With r2SCAN, we obtain for the (110) surface of Co4PtNi4 in I4/mmm (5.3 Å film) a net magnetic moment μ of 1.30 μB per atom. With r2SCAN, we obtain for a slab model of the (100) surface of Ir$_2$CoNi (about 7 Å thick, with Pt for the outermost Co) a net magnetic moment μ of 0.52 μB per atom. Calculations on CeY3S6 in P21/m with HSE06 yield a net magnetic moment μ of 0.10 μB per atom. Calculations on the (100) facet of CsCo$_3$O$_6$ in C2/m (9.4 Å film) with r2SCAN yield a net magnetic moment μ of 0.20 μB per atom. With r2SCAN, we obtain for a (100) film of RuRh3 (about 8 Å thick, with Fe for the outermost Ru) a net magnetic moment μ of 0.50 μB per atom. With LDA, we obtain for the (001) facet of Cr$_2$Rh$_3$Pt$_4$ in C2/m (15.3 Å film) (remark: not the ground state) a net magnetic moment μ of 0.35 μB per atom. With HSE06, we obtain for the (100) facet of FeIr$_2$Ni in I$\bar{4}$m2 (7.3 Å film) a net magnetic moment μ of 1.25 μB per atom. With MVS, we obtain for LiVSi$_2$O$_6$ in C2/c a net magnetic moment μ of 0.20 μB per atom.